When AlPd₇ (Fm3̄m, No. 225) is calculated with DFT-PBEsol, the electronic density of states near the Fermi level (within about 0.2 eV) is 1.327 states/eV per atom, the Voigt–Reuss–Hill shear modulus is 62.06 GPa, the Young's modulus E in the Hill approximation is 168.7 GPa, the elastic stiffness coefficient c11 is 248.1 GPa, the elastic stiffness coefficient c12 is 174.8 GPa and the elastic stiffness coefficient c44 is 88.32 GPa.

When Al₄FeMn₃ (P4/mmm, No. 123) is calculated with DFT-r2SCAN, the electronic density of states near the Fermi level (within about 0.2 eV) is 0.581 states/eV per atom, the spin polarisation near the Fermi level is -41.93 % and the largest local spin magnetic moment μ_spin is 2.595 μB.

When Cu₂SiTe₃ (Imm2, No. 44) is calculated with DFT-PBEsol, the electronic density of states near the Fermi level (within about 0.2 eV) is 0.134 states/eV per atom, the Voigt–Reuss–Hill shear modulus is 26.19 GPa, the Young's modulus E in the Hill approximation is 68.84 GPa, the Poisson's ratio νH in the Hill approximation is 0.314, the polycrystalline longitudinal sound velocity is 4.061 km/s and the transverse sound velocity vt of the polycrystalline aggregate is 2.114 km/s.

When IrTi₈ (I4/mmm, No. 139) (at 8 GPa) is calculated with DFT-r2SCAN, the electronic density of states near the Fermi level (within about 0.2 eV) is 1.574 states/eV per atom.

We ran DFT-r2SCAN on Au5Co (Cmmm) (on the lattice of Ir5Co) and found that its electronic density of states near the Fermi level (within about 0.2 eV) is 0.523 states/eV per atom, its spin polarisation near the Fermi level is -55.63 % and its largest local spin magnetic moment μ_spin is 1.828 μB.

When Ag₄BiNi₄ (I4/mmm, No. 139) (cell parameters taken from Ag₄Cd₄Bi) is calculated with HSE12s, the electronic density of states near the Fermi level (within about 0.2 eV) is 0.330 states/eV per atom, the spin polarisation near the Fermi level is -1.39 % and the largest local spin magnetic moment μ_spin is 1.032 μB.

We ran DFT-r2SCAN on S₂Se₄TaW₂ (P3m1, No. 156) (at 1 GPa) and found that its electronic density of states near the Fermi level (within about 0.2 eV) is 0.293 states/eV per atom.

When MoSi₄Ta₂Ti (Pmm2, No. 25) ([010] axis strained uniaxially by +0.5%) is calculated with r2SCAN+SOC, the electronic density of states near the Fermi level (within about 0.2 eV) is 0.402 states/eV per atom, the energy difference ΔE with respect to the unstrained lattice is 0.261 meV per atom and the uniaxial stress (+ tensile, − compressive) is 1.031 GPa.

We ran r2SCAN+SOC on As₂La₂Ni₂SiSn (P4mm, No. 99) and found that its electronic density of states near the Fermi level (within about 0.2 eV) is 0.569 states/eV per atom.

We ran DFT-r2SCAN on MnCoBi3 (Cmmm) and found that its electronic density of states near the Fermi level (within about 0.2 eV) is 0.492 states/eV per atom, its spin polarisation near the Fermi level is -7.38 % and its largest local spin magnetic moment μ_spin is 3.978 μB.

We ran optB88-vdW on NbIr3Ga2 (P4/mmm) (at 5 GPa) and found that its electronic density of states near the Fermi level (within about 0.2 eV) is 0.302 states/eV per atom.

We ran rSCAN on CoCr₃ (Pm3̄n, No. 223) (cell parameters taken from Cr₃Pd) and found that its electronic density of states near the Fermi level (within about 0.2 eV) is 0.840 states/eV per atom, its spin polarisation near the Fermi level is 30.65 % and its largest local spin magnetic moment μ_spin is 1.596 μB.

When CoHfNiSi₂ (Cccm, No. 66) (+2.4% (001) biaxial strain, out-of-plane dimension fixed) is calculated with AM05, the electronic density of states near the Fermi level (within about 0.2 eV) is 0.635 states/eV per atom.

We ran BLYP on Co₅MoRuTa (Pmm2, No. 25) and found that its electronic density of states near the Fermi level (within about 0.2 eV) is 0.885 states/eV per atom.

We ran MS2 on Ag₃Ni (P4/nmm, No. 129) (cell parameters taken from NiPt₃) and found that its electronic density of states near the Fermi level (within about 0.2 eV) is 0.434 states/eV per atom, its spin polarisation near the Fermi level is -30.42 % and its largest local spin magnetic moment μ_spin is 0.534 μB.

We ran DFT-PBEsol on Bi₂FeNb₆ (P6̄2m, No. 189) (under biaxial strain of -3% in the (112̄0) plane) and found that its electronic density of states near the Fermi level (within about 0.2 eV) is 0.779 states/eV per atom, its energy difference ΔE with respect to the unstrained lattice is 20.94 meV per atom and its average in-plane stress (σxx + σyy)/2 (tensile > 0) is -6.196 GPa.

We ran DFT-HSE06 on Au₇Ni₂ (P3̄1m, No. 162) and found that its electronic density of states near the Fermi level (within about 0.2 eV) is 0.384 states/eV per atom.

When S₃Zr₂ (C2/m, No. 12) is calculated with TM, the electronic density of states near the Fermi level (within about 0.2 eV) is 0.483 states/eV per atom.

We ran TM on CuIr₃Pt (R3m, No. 160) (at 2.5 GPa) and found that its electronic density of states near the Fermi level (within about 0.2 eV) is 1.116 states/eV per atom.

When WRu5Al4 (P4/mmm) (at 5 GPa) is calculated with LAK, the electronic density of states near the Fermi level (within about 0.2 eV) is 0.662 states/eV per atom.

We ran N12-SX on Ga₂InN₂Sb (P3m1, No. 156) (cell parameters taken from InAl₂N₂Sb) and found that its electronic density of states near the Fermi level (within about 0.2 eV) is 0.129 states/eV per atom.

When Hf₃N₄Zr₂ (C2/m, No. 12) is calculated with MS2, the electronic density of states near the Fermi level (within about 0.2 eV) is 0.356 states/eV per atom.

When BInP₂ (P3m1, No. 156) (under biaxial strain of +1.5% in the (0001) plane) is calculated with LDA+SOC, the electronic density of states near the Fermi level (within about 0.2 eV) is 0.125 states/eV per atom.

We ran SOGGA on Ca₂Rh₃Zn (R3̄m, No. 166) and found that its electronic density of states near the Fermi level (within about 0.2 eV) is 0.910 states/eV per atom.